First-principles data

Si3N4(0001) (β phase, starting termination 6.0 F/nm² and 6.0 NH/nm², then N → 3 F at 2.0 sites/nm²), 1.50 nm² surface cell | r2SCAN+rVV10 (remark: a rebuilt layer, which a real surface needn't reach) | valence band maximum of the slab's upper half relative to vacuum -6.83 eV | conduction band minimum of the slab's upper half relative to vacuum -1.46 eV
rearranged form of bare monoclinic HfO2(001), after replacing 2.8 O per nm² by S, 1.05 nm² surface cell | HSE06//r2SCAN+rVV10 | valence band maximum of the slab's upper half relative to vacuum -7.62 eV | conduction band minimum of the slab's upper half relative to vacuum -3.49 eV
AlN(10-10), with one F on each top Al and one H on each top N, 0.93 nm² surface cell | r2SCAN+rVV10 | valence band maximum of the slab's upper half relative to vacuum -8.54 eV | conduction band minimum of the slab's upper half relative to vacuum -3.28 eV
initially bare InP(110), after adsorbing 6.1 HBr per nm², 1.47 nm² cell | HSE06//r2SCAN+rVV10 (remark: a rebuilt layer, which a real surface needn't reach; r2SCAN+rVV10 missed its lab check on level shifts) | valence band maximum of the slab's upper half relative to vacuum -7.54 eV | conduction band minimum of the slab's upper half relative to vacuum -5.31 eV
rearranged form of fluorinated rutile TiO2(110), with terminal F and bridging F, after replacing 3.5 O per nm² by 2 F each, 1.15 nm² surface cell | HSE06//r2SCAN+rVV10 (remark: a rebuilt layer, which a real surface needn't reach; sensitive to the slab's thickness) | valence band maximum of the slab's upper half relative to vacuum -10.40 eV | conduction band minimum of the slab's upper half relative to vacuum -6.14 eV
rearranged form of amorphous Al2O3 with OH, 1.11 nm² surface cell | r2SCAN+rVV10 (remark: one patch of a glass that a learned potential made) | valence band maximum of the slab's upper half relative to vacuum -5.89 eV | conduction band minimum of the slab's upper half relative to vacuum -1.68 eV
initially bare wurtzite ZnO(10-10), after adsorbing 8.9 HBr per nm², 1.34 nm² cell | HSE06//r2SCAN+rVV10 (remark: a rebuilt layer, which a real surface needn't reach) | valence band maximum of the slab's upper half relative to vacuum -8.09 eV | conduction band minimum of the slab's upper half relative to vacuum -4.43 eV
Si(111), each top Si atom capped by one Cl, after adsorption of 3.5 Cl nm⁻², 1.15 nm² surface cell | r2SCAN+rVV10 (remark: a rebuilt layer, which a real surface needn't reach; this method missed its lab check on level shifts) | valence band maximum of the slab's upper half relative to vacuum -6.13 eV | conduction band minimum of the slab's upper half relative to vacuum -5.47 eV
restructured a-InGaZnO4 with OH groups after adsorption of 0.9 HCl molecules per nm², 1.16 nm² surface cell | HSE06//r2SCAN+rVV10 (remark: a rebuilt layer, which a real surface needn't reach; one patch of a glass that a learned potential made) | valence band maximum of the slab's upper half relative to vacuum -7.61 eV | conduction band minimum of the slab's upper half relative to vacuum -4.37 eV
amorphous SiO2 with free OH (rearranged, 5.5 HF adsorbed per nm²), 1.45 nm² surface cell | r2SCAN+rVV10 (remark: a rebuilt layer, which a real surface needn't reach; one patch of a glass that a learned potential made) | valence band maximum of the slab's upper half relative to vacuum -8.47 eV | conduction band minimum of the slab's upper half relative to vacuum -2.08 eV
restructured bare (010)-oriented beta-Ga2O3 surface after exchanging 0.7 × 10¹⁴ O atoms/cm² for 2 Br apiece, 1.37 nm² surface cell | HSE06//r2SCAN+rVV10 (remark: a rebuilt layer, which a real surface needn't reach) | valence band maximum of the slab's upper half relative to vacuum -7.53 eV | conduction band minimum of the slab's upper half relative to vacuum -4.21 eV